Computed values

Rh2Cu2Zn3 (R-3m), (0001) surface, 18.1 Å film
functional: r2SCAN+SOC
specific surface energy: 1.5 J m-2

Cu4PbCa3As4F4 (No. 107)
functional: PET-MAD-S 1.6 (machine-learned potential)
θD from elastic constants: 258.6 K

Pd14MnMg (No. 123), neutral Mn_Pd defect (site 1 of 5), 32-atom host supercell, chemical potentials taken from the elemental phases
functional: r2SCAN+rVV10
formation energy: -1.4 eV

Ge10Sn3SiC2 (No. 8)
functional: PET-MAD-S 1.6 (machine-learned potential)
vL (polycrystal): 4.911 km s⁻¹
transverse sound velocity vt of the polycrystalline aggregate: 2.791 km s⁻¹
θD from elastic constants: 332.6 K